DFT (PBEsol) predicts that Si<sub>4</sub>C<sub>3</sub> in R-3m has an enthalpy of formation of 0.4 eV/atom.
DFT-LDA predicts that Sn<sub>3</sub>C<sub>5</sub> in P-43m has an enthalpy of formation of 1.2 eV/atom.
DFT-LDA gives Nd2CuO4-type La<sub>2</sub>PdO<sub>4</sub> (remark: doubtful: it includes the strain energy of another functional's geometry) an enthalpy of formation of -2.7 eV/atom.
WC gives InFeO3 in R-3 (remark: doubtful: it includes the strain energy of another functional's geometry) an enthalpy of formation of -1.4 eV/atom.